Calculations on SiH3F adsorbed on Ni/Si-terminated NiSi(010) (axes b < a < c) with detailed balance with unit sticking on rev-vdW-DF2 (remark: this method missed its lab check on binding energies) yield a log10 k_des(200 °C) in s⁻¹ of 7.4, a log10 k_des(300 °C) in s⁻¹ of 9.0 and a log10 k_des(400 °C) in s⁻¹ of 10.0.
With HSE06-D3(BJ)//r2SCAN+rVV10, we obtain for the reaction FeCl3* → Fe vacancy + FeCl3(g) at a top Fe atom (originally bonded to 5 F) on FeF3(01-12) surface at its five-coordinated site (1.33 nm² cell) (remark: not checked against measurements; a state may be metastable) an energy to desorb the etch product of 2.32 eV.
Calculations on the etch step (*Ge)SiHCl2 + H2O(g) → *GeH + SiHCl2(OH)(g) (H2O breaking the last Si-Ge back bond) on (111)-oriented germanium in which every top surface atom carries one H atom (1.25 nm² cell) with HSE06-D3(BJ)//r2SCAN+rVV10 with a ωB97M-V cluster correction (remark: r2SCAN+rVV10 missed its lab check on barriers) yield an Ea (from the adsorbed state) of 1.43 eV, a saddle-point energy relative to the separated-reactant asymptote of 1.26 eV, a ΔE‡_rev (adsorbed products → TS) of 2.06 eV and a ΔE_overall (maximum of later-state minus earlier-state energy, incl. desorption) of 1.43 eV.
Calculations on WO2Cl2 adsorbed on (112)-oriented, Si-terminated tetragonal WSi2 after prior adsorption of 12.9 O atoms/nm² (1.24 nm² cell) with rev-vdW-DF2 (remark: this method missed its lab check on clean surfaces; the surface itself rearranges; an adsorbed state may be short-lived; it may split as it lands; may include a further rebuilding of the surface) yield a ΔE_ads (negative for stable adsorption) of -1.06 eV.
Calculations on a Ga atom (bonded to 5 O; 3.37 Å from the defect) at interstitial H (charge -1; as H on metal; nearest metals Zn at 1.6 Å, Ga at 1.7 Å, Ga at 3.1 Å, Zn at 3.2 Å and Zn at 3.4 Å) in gallium zinc oxide (amorphous, 1 Ga per 5 Zn) with HSE06 on r2SCAN geometries (remark: such values missed their lab check; a learned potential made the glass; usually not the lowest form at this charge) yield a C_Q (e²qQ/h) of ⁷¹Ga of -14.6 MHz.
Calculations on gaseous SiClI3 (name: chlorotriiodosilane) with G0W0@ωB97X-D3(BJ)//ωB97X-D3(BJ) (remark: not checked against measurements) yield an electron binding energy of occupied level 8, numbered downward from the highest with degenerate levels taken together of 21.5 eV, an electron binding energy of occupied level 9, numbered downward from the highest with degenerate levels taken together of 22.5 eV and an electron binding energy of occupied level 10, numbered downward from the highest with degenerate levels taken together of 26.0 eV.
Calculations on interstitial F in amorphous In-Ga-Zn oxide (In:Ga:Zn = 2:2:1) (mean over 4 sites with 2 In around the defect's anion) with DFT-HSE06 (remark: a learned potential made the glass; not checked against measurements; a lower hop is often missed; one hop doesn't show how mobile it is) yield a lowest Em for one F hop, q = -1 of 0.80 eV.
Calculations on CuBe (100) in Pm-3m (16.0 Å slab, relaxed in the 1×1 cell, cut between atomic planes 1.34 Å apart, with Cu outermost on one side and Be on the other, on the side cut with Cu outermost, for the outermost Cu atom) with DFT-r2SCAN yield an outward displacement from the ideal bulk position of -0.05 angstrom, a magnitude of the lateral shift from the unrelaxed bulk position of 0.00 angstrom, a net Bader charge of -0.75 e and a shortest copper-beryllium distance of 2.283 angstrom.
Calculations on Nb_{Ta} in Ta2AlC in P63/mmc with DFT-r2SCAN (remark: not checked against measurements) yield a solution energy of Nb relative to bulk Nb and bulk Ta of -0.03 eV.
Calculations on a cluster of 3 Fe atoms on a MoTe2 monolayer (unreacted with the surface) with rev-vdW-DF2 (remark: the same calculation in r2SCAN+rVV10 missed its lab check; an atom lies within the surface; rests on an intact structure that is metastable against reacting with the surface; the flat form isn't level) yield a heaped or upright minus flat-lying energy difference of -1.25 eV.
With r2SCAN+rVV10, we obtain for the reaction O-H* + TiCl4 → O-TiCl3* + HCl (first ligand exchange) on hydroxylated monoclinic ZrO2(-111), with 2.3 terminal OH, 2.3 bridging OH and 2.3 H2O per nm² (1.33 nm² cell) (remark: includes a rearrangement of the surface; other bonds change too) a zero-point energy correction to the adsorption energy before reaction of 0.04 eV.
Calculations on N2 on Al/Ru-terminated RuAl(110) with detailed balance with unit sticking on rev-vdW-DF2 (remark: this method missed its lab check on binding energies) yield a log10 k_des(200 °C) in s⁻¹ of 6.0, a log10 k_des(300 °C) in s⁻¹ of 7.5 and a log10 k_des(400 °C) in s⁻¹ of 8.6.
With r2SCAN+rVV10 with PBEsol's Born charges and ε∞, we obtain for perovskite (BaTiO3)_8 containing 3 Ba-site Nd and 3 Ti-site Al (one quasi-random cell, stress-free, space group P1, pseudocubic axes a ≤ b ≤ c, single domain at 0 K and fixed strain) (remark: this method missed its lab check; a very soft mode makes the permittivity uncertain along one axis; functionals disagree over twofold along one direction; the cell is polar, so this may be a frozen ferroelectric's response) an orientationally averaged static dielectric constant of 159, a static dielectric constant along a of 58.0, a static dielectric tensor component εbb of 295 and a static dielectric constant along c of 125.
Calculations on NH on η2-CuAl(001) with mixed Al/Cu termination (cell axes ordered b < c < a) with rev-vdW-DF2 yield a smallest bond length between N of the adsorbate and Al of the surface of 1.87 angstrom and a N–H bond length in the adsorbate of 1.03 angstrom.
Calculations on the reaction SiH2Cl2(g) → SiHCl2* + H* (dissociative adsorption; SiHCl2 goes to the Sn atom and H to the Ge atom) at the two atoms of one dimer (bare Ge and bare Sn) on otherwise H-passivated Ge(001)-2×1 surface (2.56 nm² cell) with r2SCAN+rVV10 (remark: not checked against measurements) yield a binding energy before reaction (negative if bound) of -0.44 eV and an E(product, best site found) − E(separated reactants) of -1.52 eV.
Calculations on Mg_{Sn} in rutile SnO2 (net spin 2 μB at charge 0 and 1 μB at charge -1) with DD-r2SCAN yield an E(0/-1) - E_VBM of 1.62 eV and an E_CBM - E(0/-1) of 2.37 eV.
With ωB97M-V/SMD//B3LYP-D4 with no outer waters, we obtain for the aqueous conversion of [Co(C10H12N2O8)]⁻ (octahedral, singlet, ligand bound by 2 amine N and 4 carboxyl O) to [Co(C10H12N2O8)(H2O)]⁻ (octahedral, singlet, ligand bound by 2 amine N and 3 carboxyl O) (balanced by liquid water; ligand, in any protonation state: ethylenediaminetetraacetate) (remark: not checked against measurements) a ΔG° at 25 °C of 34.3 kJ/mol.
With DFT-r2SCAN, we obtain for a Si monovacancy near the interface between Si2N2O and Si(001) (7.8 Å into the Si from interface 1, at a site bonded to 4 Si, Fermi level at the VBM of Si, against Si) (remark: one site in one model; a nearby site is lower; a lower state of another sort isn't counted; not checked against measurements) a defect formation energy in charge state +2 of 4.10 eV, a defect formation energy in charge state +1 of 3.85 eV, a defect formation energy in charge state 0 of 3.76 eV, a defect formation energy in charge state -1 of 4.27 eV and a defect formation energy in charge state -2 of 5.05 eV.
With LDA on r2SCAN+rVV10 geometries, we obtain for a vacuum-separated ZrO2 (001) slab containing 6 cation planes and constructed from the non-centrosymmetric orthorhombic structure (space group Pca2_1) (polar axis c, 1×2 cell, with 2 × (OH⁻ added on the positive face and H⁺ added on the negative face), doped with 1 Nb for Zr and 1 N for O per 53 Å² cell, dopants in the outermost cation layer at the polarization's negative face) (remark: not checked against measurements; sensitive to the arrangement of H) a change in vacuum-level offset upon doping (positive-polarization face minus negative-polarization face) of -1.07 eV.
With r2SCAN+rVV10, we obtain for the reaction O-WCl4* + N2H4 → O-WCl3(NHNH2)* + HCl (co-reactant's ligand exchange; following O-H* + WCl5 → O-WCl4* + HCl; the grafted W is bonded to one O and one OH of the surface) on α-cristobalite SiO2(101) with 4.9 single silanols per nm² (1.63 nm² cell) (remark: the saddle may be that of another motion) a ZPE shift of the forward reaction barrier, from the adsorbed state of -0.14 eV and a difference in zero-point energy between the transition state and the separated reactants of -0.05 eV.
Calculations on a Ga atom (in GaHO; bonded to O, and to 3 O of the surface) of the adsorbed product of the step O-H* + O-Ga(OH)2* → (O)2Ga(OH)* + H2O (earlier: GaMe3 binds at O-H and loses Me as CH4, then H2O replaces the grafted group's Me with OH, releasing CH4 (twice)) on (-111)-oriented monoclinic HfO2 after surface hydroxylation (2.3 × 10¹⁴ terminal and 2.3 × 10¹⁴ bridging OH groups/cm²) (coverage 0.76 per nm²) with r2SCAN ΔSCF on r2SCAN+rVV10 geometries (remark: its lab check passed, but had no case like this; its calibration, in a metal, may not carry over; the product may have lower forms) yield a Ga 2p3/2 BE (vs. E_vac of the adsorbate-free surface, one-point calibration to experiment) of 1122.93 eV.
With DD-PBE0 on HSE06 geometries, we obtain for the (Cd_{Ga} + Li_{i}) complex in α-GaN (charge +1, spin 1/2, about Cs symmetry, nucleus: Ga with 4 N at 1.94 to 1.95 Å, 1.95 Å from the atom with the most spin) a ⁶⁹Ga nuclear quadrupole coupling eQV_zz/h of 8.91 MHz and a N↑ − N↓ in the atom's Voronoi cell of -0.004 electrons.
Calculations on the 23 non-hydroxyl O atoms (those within 4 Å of the defect) at an O vacancy with two H 2.1 and 4.1 Å away (charge +2; as one H on metal and a hydroxyl; the missing O was bonded to 1 In and 2 Ga; the metals nearest to the vacant site are Ga at 2.4 Å, In at 2.5 Å, Ga at 2.6 Å, In at 3.2 Å and In at 3.3 Å) in amorphous indium gallium zinc oxide with an atomic ratio of In:Ga:Zn = 3:2:1 with DFT-r2SCAN (remark: not checked against measurements; a learned potential made the glass; without the cell's charged background, about 0.2 eV higher per unit of positive charge) yield a mean O 1s binding energy shift in the initial-state approximation, relative to the same atoms without the defect of 0.26 eV.
With B3LYP-D4/C-PCM, we obtain for TS2, aqueous HF attack cleaving Sn-N in the cluster Sn(OH)3-NHSn(OH)3 (oxidized surface of a nitride of Sn) (3 further explicit waters, etchant at 1 mol/L, a path on which the metal first binds the new group; at this point: Sn-N breaks and H transfer) an interatomic distance r(Sn-N) for the bond to the departing group of 3.173 angstrom and a magnitude of the imaginary frequency ν‡ of 123 1/cm.
With r2SCAN+rVV10, we obtain for an isolated Sn adatom at the B-type step (triangular microfacet) on Pd(111) (remark: the slab's magnetism may be an artefact) an E(step foot) − E(terrace) of -0.877 eV.
With HISS, we obtain for Mn_{Al} in rhombohedral perovskite LaAlO3 (net spin 3 μB at charge +1 and 4 μB at charge 0) (remark: a lower electronic state was found; such values missed their lab check) a FWHM at 0 K of the luminescence from hole capture by a centre of charge 0 of 0.59 eV.
Calculations on the (Al_{Ge} + Y_{Ge}) complex in α-quartz GeO2 in P3121 (in its lowest form at each charge) with DFT-HSE06 (remark: the pair may not be bound; the supercell may bias an open shell's anisotropy; not checked against measurements) yield an ε(-1/-2) − E_VBM at ΔV/V = -1.5% (hydrostatic) of 3.282 eV, an ε(-1/-2) − E_VBM at ΔV/V = +1.5% (hydrostatic) of 3.311 eV, a thermodynamic transition level ε(-1/-2) relative to the valence band maximum under -2% biaxial strain in the (001) plane of 3.246 eV, a thermodynamic transition level ε(-1/-2) relative to the valence band maximum under +2% biaxial strain in the (001) plane of 3.309 eV, a defect level E(-1/-2) − Ev in the most stable orientation, uniaxially stressed along [100] to -1% strain of 3.295 eV and a defect level E(-1/-2) − Ev in the most stable orientation, uniaxially stressed along [100] to +1% strain of 3.308 eV.
Calculations on SiH2I2 adsorbed on Si0.5Ge0.5(100), with OH on each dimer's Si and H on its Ge, on alternate sides of the row (coverage 0.82 per nm², reacted: split into SiH2I (on Ge) and I (on Si), 1 I-Si bond opened) with HSE06-D3//r2SCAN+rVV10 (remark: not checked against measurements; one random arrangement of the alloy; other products may be lower) yield an adsorption energy of the reacted state relative to the gas-phase molecule (negative if exothermic) of -0.99 eV.
With r2SCAN+rVV10//rev-vdW-DF2, we obtain for the reaction Hf(N(CH3)2)3(NH3)(Cp)* → Hf(N(CH3)2)3(NH2)(Cp)* + H* on Hf/N-terminated HfN(100) (remark: this method puts whole depositions too far uphill) a ΔrE for separately adsorbed species of -1.99 eV.
Calculations on a bilayer of PtSSe (S-Pt-Se from the bottom) on PtSSe (Se-Pt-S from the bottom) midway between AcB CbA and AcB AcB stacking (sites lettered from the bottom, anions in capitals) with rev-vdW-DF2 (remark: not checked against measurements; sensitive to the choice of valence shells) yield a total energy minus that of the AcB CbA stacking of -0.85 meV per unit cell and a distance from the top atomic plane of the lower layer to the bottom atomic plane of the upper layer of 2.882 angstrom.
With HSE06-D3(BJ) on r2SCAN+rVV10 geometries, we obtain for a bilayer of α-In2Se3-type Al2Te3 (fourfold side up) on α-In2Se3-type Al2Te3 (fourfold side down) in AbBcA AcBbA stacking (sites lettered from the bottom, anions in capitals) (remark: not checked against measurements; sensitive to the layer spacing, which this method didn't relax) an energy referenced to the AbBcA BaCcB stacking order of 159.04 meV per unit cell.
With DFT-r2SCAN, we obtain for a Ga atom (bonded to 5 O; 3.49 Å from the defect) at an O vacancy holding one H (charge +1; as H on metal; the missing O was bonded to 2 In and 1 Ga; nearest metals Ga at 1.7 Å, In at 2.1 Å, In at 2.3 Å, Ga at 3.4 Å and Ga at 3.5 Å) in indium gallium oxide (amorphous, 1 In per 2 Ga) (remark: not checked against measurements; a learned potential made the glass; without the cell's charged background, about 0.2 eV higher per unit of positive charge; with the core hole its sign may differ) a Ga 1s XPS binding energy shift (initial-state approximation) referenced to the mean of all Ga sites in the defect-free film of 0.25 eV and an initial-state Ga 1s core-level shift (CLS) from the same atom's binding energy in the pristine structure of 0.19 eV.